DFT results

When an O atom (neighbours Ga at 1.90 Å (which has 4 O), Ga at 1.94 Å (4 O), Ga at 2.03 Å (6 O), In at 2.38 Å (6 O); 3.9 Å from the defect) at an O vacancy (charge +2; the missing O was bonded to 3 Ga; nearest metals Ga at 2.2 Å, Ga at 2.2 Å, Ga at 2.8 Å, Ga at 2.9 Å and Ga at 3.5 Å) in amorphous InGaO_x (In/Ga = 1/1) (1 eV broadening applied, energy calibrant: measured ZnO peak) is calculated with r2SCAN with a full core hole (remark: not checked against measurements; a learned potential made the glass), the peak cross-section of the O K-edge absorption (1st of 2 peaks) is 1.46 Mb and the peak cross-section of the O K-edge absorption (2nd of 2 peaks) is 0.93 Mb.